DFT results

* interstitial hydrogen in amorphous InGaZnO4 quenched at 270 K/ps, 168-atom sample no. 4: DD-PBE0 + transition-state theory with r²SCAN prefactors (remark: a learned potential made the glass; the activation energy is too high, to judge by measurements; the highest saddle's energy is only estimated) activation energy of the defect diffusion coefficient, charge +1, 100–400 °C 1.41 eV, log10 of the diffusion prefactor in cm²/s (charge +1, 100 to 400 °C) -1.8